rigid-ion Morse (force field) run on MgZn3O4 [P-43m], at 8 GPa finished: atomic volume = 11.2 A^3/atom
HSE06 run on cubic GaNiTa [F4̄3m, #216] finished: wavenumber of the lowest-lying optical phonon at the Brillouin zone centre (negative if imaginary) = 205.5 cm^-1
HSE06 run on tetragonal Ba₂Ca₇Mg₂Sr [I4mm, #107] finished: atomic volume = 44.5 A^3/atom
PBEsol run on Ca2CrO4 [I4/mmm] finished: atomic volume = 11.4 A^3/atom
HSE06 run on tetragonal Bi₂Fe [I4/mcm, #140] finished: density of electronic states g(E) within roughly 0.2 eV on either side of the Fermi level = 0.454 states/eV per atom, spin polarization near E_F = -5.19 %, maximum atom-resolved spin moment = 3.359 Bohr magnetons
PBEsol run on tetragonal AuHfIrSn [I4̄m2, #119] (remark: without LO-TO splitting) finished: highest Γ-point phonon frequency = 157 cm^-1
HSE06 run on trigonal Al₅InP₆ [P3m1, #156] finished: calculated band gap = 2.09 eV
PET-OMat-S (machine-learned potential) run on HfIr2Si2 [I4/mmm] finished: formation energy per atom = -0.85 eV/atom
AM05 run on tetragonal Au₂CoNiSn₈ [I4/mmm, #139] (remark: doubtful: it includes the strain energy of another functional's geometry) finished: formation energy per atom = -0.13 eV/atom
optB86b-vdW run on monoclinic CdLi₂S₃SeSn [Cm, #8] finished: electron effective mass m* = 0.22 m₀
HSE06 run on orthorhombic V₅Zn [Cmmm, #65] finished: atomic volume = 13.2 A^3/atom
PBEsol run on cubic AgCaCoH₆ [F4̄3m, #216] finished: C44 = 39.76 GPa, Poisson's ratio (Hill) = 0.268, aggregate compressional wave velocity V_P = 5.044 km/s, polycrystalline shear wave velocity = 2.841 km/s, Debye temperature from elastic wave velocities = 464.9 K
HSE06 run on CaC4S4 [I41/amd] finished: calculated band gap = 2.45 eV
optB88-vdW run on tetragonal Ag₂CuSn [I4/mmm, #139] finished: density of electronic states g(E) within roughly 0.2 eV on either side of the Fermi level = 0.310 states/eV per atom
HSE06 run on orthorhombic Al₂Ca₂In [Immm, #71] finished: formation energy per atom = -0.27 eV/atom
HSE06 run on HfRhNiCu [Pmmm], +1.6% biaxial strain in the (001) plane finished: calculated band gap = 0.00 eV